We ran LAK on r²SCAN geometries on a Zn atom (bonded to 4 O at 1.98 to 2.02 Å) (the lower in coupling of 2 such) in a-In-Zn-O (cation ratio In:Zn = 1:5) (non-defective cell, melt-quench realization 5) (remark: such values missed their lab check; a learned potential made the glass) and found that its ⁶⁷Zn quadrupolar coupling constant C_Q is -13.6 MHz.
We ran r²SCAN+rVV10//rev-vdW-DF2 on BF3 adsorbed on the Ir (100) facet (remark: the same calculation in rev-vdW-DF2 missed its lab check) and found that its E_ads (negative if bound) is -0.31 eV and its ΔE_f (vs. HF(g), BH3(g), H2(g)) is -4.60 eV.
We ran B3LYP-D4/C-PCM with no outer waters on the [Au(NH2OH)2]⁺ cation in water (linear, singlet, ligand bound by 2 amine N, protonated at O on N ×2; ligand, in any protonation state: hydroxylamine) and found that its max. harmonic vib. freq. is 3740 cm^-1.
When gaseous Cr(CO)4(CNMe) (name: tetracarbonyl(methyl isocyanide)chromium) is calculated with ωB97M-V//ωB97X-D3(BJ) (remark: not checked against measurements; far from the other functionals; the double hybrid and the other functionals disagree; a ground state's spin is unsure), the first adiabatic ionization energy is 6.51 eV.
When the B–Ga complex (B_Al–Ga_Al) in aluminium nitride (AlN) (charge +1, spin 1/2, about C1 symmetry, nucleus: Ga with 4 N at 1.93 to 2.04 Å, part of the defect, 3.74 Å from the atom with the most spin) is calculated with HSE06 (remark: the isotropic part lacks core polarization), the A_iso(⁶⁹Ga) is -0.89 MHz and the Ga-69 dipolar hyperfine constant A_dip (A∥ = A_iso + 2A_dip) is 0.35 MHz.
When the band of the bend of OH bonded to Si (mixed with the bend of CH bonded to two C and Ru; the 2nd highest in wavenumber of 3 such; one mode per cell) at the reacting site before the step O-Ru(C5H5)(CO)2* + H2O → O-Ru(OH)(CO)2* + CpH (earlier: RuCpEt(CO)2 binds at O-H and loses Et as C2H6) on α-cristobalite SiO2(101) with 4.9 single silanols per nm² (1.6 nm² cell) is calculated with r²SCAN+rVV10 (remark: such values missed their lab check in r2SCAN+rVV10), the harmonic frequency is 1009 cm^-1 and the harmonic frequency with H replaced by D is 785 cm^-1.
We ran rev-vdW-DF2 on the decomposition of *Rh(CH2CHCH2)(CO)2 to *Rh(CH2CHCH2)(CO) and *CO on CH2CHCH2-modified Rh(211) (CH2CHCH2 coverage 1.9 nm⁻²) (cell cross-section 1.07 nm^2) (remark: the layer rearranges into a higher form than its reference, and a lower one may exist) and found that its r(Rh···C) of the scissile bond in the transition structure is 2.52 angstrom, its ν‡ (magnitude of the imaginary frequency, fixed slab) is 244 cm^-1, its transition-state net Bader charge of the adsorbate is -0.53 e and its zero-point energy correction to the forward activation energy is -0.03 eV.
We ran ωB97X-D3(BJ) on the HfCl4·CH3CH(CH3)OH adduct preceding gas-phase protolysis to Hf(CH3CH(CH3)O)Cl3 and HCl (in the singlet electronic state) and found that its molar entropy at 298 K and 1 bar referenced to the isolated reactants is -162.9 J/(mol K) and its sum of Hirshfeld charges on the atoms of the first reactant is -0.25 e.